| Compound | Case | Theory | Remark | log10 k_∞ (s⁻¹), upper bound, 200 °C | log10 k_∞ (s⁻¹), upper bound, 300 °C | log10 k_∞ (s⁻¹), upper bound, 400 °C |
|---|---|---|---|---|---|---|
| the gas-phase reaction TaF4(NEtMe) → TaF4 + NEtMe | - | a collision-limit estimate on r2SCAN-D4//PBE0-D3(BJ) | not checked against measurements | -18.1 | -11.5 | -6.9 |
| the gas-phase reaction ZnMePh → ZnMe + Ph | - | a collision-limit estimate on ωB97M-V//PBE0-D3(BJ) | not checked against measurements | -19.6 | -12.9 | -8.2 |
| gas-phase reaction Zn(vinyl)Cl → ZnCl + vinyl | - | a collision-limit estimate on ωB97M-V//PBE0-D3(BJ) | not checked against measurements | -19.4 | -12.8 | -8.2 |
| gas-phase reaction GeMe3Et → GeMe2Et + Me | - | a collision-limit estimate on r2SCAN-D4//PBE0-D3(BJ) | not checked against measurements | -15.5 | -9.5 | -5.4 |
| the gas-phase reaction Fe(mmp)2 → Fe(mmp) + mmp | mmp: 1-methoxy-2-methyl-2-propoxo | a collision-limit estimate on ωB97M-V//PBE0-D3(BJ) | not checked against measurements | -30.0 | -21.1 | -14.8 |
| gas-phase reaction SnBr3 → SnBr2 + Br | - | a collision-limit estimate on ωB97M(2)//PBE0-D3(BJ) | not checked against measurements | 1.2 | 3.9 | 5.7 |
| gas-phase reaction Fe(C5Me5)2 → Fe(C5Me5) + C5Me5 | - | a collision-limit estimate on r2SCAN-D4//PBE0-D3(BJ) | not checked against measurements; the functionals disagree widely | -25.7 | -17.0 | -11.0 |
| gas-phase reaction AlCl2(OSiMe3) → AlCl2 + OSiMe3 | - | a collision-limit estimate on ωB97M-V//PBE0-D3(BJ) | not checked against measurements | -42.2 | -31.4 | -23.9 |
| gas-phase reaction ScCp2(OtBu) → ScCp2 + OtBu | - | a collision-limit estimate on CCSD(T)//PBE0-D3(BJ) | not checked against measurements | -31.8 | -22.8 | -16.5 |
| gas-phase reaction MoCl5(AsH3) → MoCl5 + AsH3 | - | a collision-limit estimate on PBE0-D3(BJ) | not checked against measurements | 11.1 | 12.1 | 12.7 |
| gas-phase reaction MgCp(iPr) → MgCp + iPr | - | a collision-limit estimate on CCSD(T)//PBE0-D3(BJ) | not checked against measurements | -6.3 | -2.0 | 1.0 |
| gas-phase reaction TaCl4(OCH2CF3) → TaCl4 + OCH2CF3 | - | a collision-limit estimate on ωB97M-V//PBE0-D3(BJ) | not checked against measurements; unsure, as CCSD(T) disagrees | -21.1 | -14.0 | -8.9 |
| gas-phase reaction BCl2(OH) → BCl(OH) + Cl | - | a collision-limit estimate on ωB97M(2)//PBE0-D3(BJ) | not checked against measurements | -38.5 | -28.8 | -22.0 |
| gas-phase reaction WEt5 → WEt4 + Et | - | a collision-limit estimate on ωB97M(2)//PBE0-D3(BJ) | not checked against measurements | 1.0 | 4.3 | 6.6 |
| gas-phase reaction RuBr → Ru + Br | - | a collision-limit estimate on ωB97M(2)//PBE0-D3(BJ) | not checked against measurements; spin-orbit coupling is treated only roughly | -18.7 | -12.9 | -8.8 |
| gas-phase reaction AuCl(PH3) → AuCl + PH3 | - | a collision-limit estimate on PBE0-D3(BJ) | not checked against measurements | -8.5 | -4.0 | -0.8 |
| gas-phase reaction PI3 → PI2 + I | - | a collision-limit estimate on PBE0-D3(BJ) | not checked against measurements | -3.0 | 0.5 | 2.9 |
| gas-phase reaction Al(OH)3 → Al(OH)2 + OH | - | a collision-limit estimate on r2SCAN-D4//PBE0-D3(BJ) | not checked against measurements | -38.6 | -28.7 | -21.8 |
| gas-phase reaction MoFCl4 → MoFCl3 + Cl | - | a collision-limit estimate on PBE0-D3(BJ) | not checked against measurements | -5.5 | -1.6 | 1.2 |
| the gas-phase reaction ZnH(NEt2) → ZnH + NEt2 | - | a collision-limit estimate on r2SCAN-D4//PBE0-D3(BJ) | not checked against measurements | -12.7 | -7.3 | -3.6 |
| the gas-phase reaction PbI2 → PbI + I | - | a collision-limit estimate on ωB97M-V//PBE0-D3(BJ) | not checked against measurements; spin-orbit coupling is treated only roughly | -6.6 | -2.7 | 0.0 |
| gas-phase reaction RuCp(dmpd) → RuCp + dmpd | dmpd: 2,4-dimethylpentadienyl | a collision-limit estimate on PBE0-D3(BJ) | not checked against measurements | -33.6 | -24.1 | -17.4 |
| gas-phase reaction B(nPr)Cl2 → BCl2 + nPr | - | a collision-limit estimate on r2SCAN-D4//PBE0-D3(BJ) | not checked against measurements | -23.7 | -16.1 | -10.7 |
| the gas-phase reaction TeH(SiH3) → TeH + SiH3 | - | a collision-limit estimate on r2SCAN-D4//PBE0-D3(BJ) | not checked against measurements; spin-orbit coupling is treated only roughly | -10.5 | -5.8 | -2.5 |
| gas-phase reaction V(NtBu)Et3 → V(NtBu)Et2 + Et | - | a collision-limit estimate on CCSD(T)//PBE0-D3(BJ) | not checked against measurements | -5.4 | -1.0 | 2.0 |
| gas-phase reaction TeH(NiPr2) → TeH + NiPr2 | - | a collision-limit estimate on ωB97M(2)//PBE0-D3(BJ) | not checked against measurements; spin-orbit coupling is treated only roughly | -0.2 | 3.0 | 5.2 |
| gas-phase reaction SbCl2 → SbCl + Cl | - | a collision-limit estimate on ωB97M(2)//PBE0-D3(BJ) | not checked against measurements | -19.1 | -13.1 | -8.8 |
| gas-phase reaction AlH2Et → AlHEt + H | - | a collision-limit estimate on PBE0-D3(BJ) | not checked against measurements | -20.1 | -13.7 | -9.2 |
| gas-phase reaction ReCp(C2Me2)(CO)2 → ReCp(CO)2 + butyne | C2Me2: 2-butyne, butyne: 2-butyne | a collision-limit estimate on PBE0-D3(BJ) | not checked against measurements | -4.9 | -0.8 | 2.1 |
| gas-phase reaction FeI3 → FeI2 + I | - | a collision-limit estimate on ωB97M(2)//PBE0-D3(BJ) | not checked against measurements | -0.1 | 2.6 | 4.6 |
| gas-phase reaction GaCl2(acac) → GaCl(acac) + Cl | acac: acetylacetonato | a collision-limit estimate on PBE0-D3(BJ) | not checked against measurements | -30.3 | -21.9 | -16.1 |
| the gas-phase reaction BiCl2(NMe2) → BiCl2 + NMe2 | - | a collision-limit estimate on CCSD(T)//PBE0-D3(BJ) | not checked against measurements | -2.4 | 1.4 | 4.0 |